Simulation summary

Formula & Space group & Functional & Remark & Formation enthalpy [eV/atom] \\
\hline
W$_3$Ge$_2$Si$_4$ & C2/m & PW91 & doubtful: it includes the strain energy of another functional's geometry & -0.12 \\
FePb$_2$TaO$_6$ & Fm$\bar{3}$m & BLYP & - & -1.93 \\
MgSiN$_2$ & P3m1 & PBEsol+D3 & doubtful: it includes the strain energy of another functional's geometry & -0.98 \\
SiCO$_4$ & Cc & rev-vdW-DF2 & doubtful: it includes the strain energy of another functional's geometry & -1.86 \\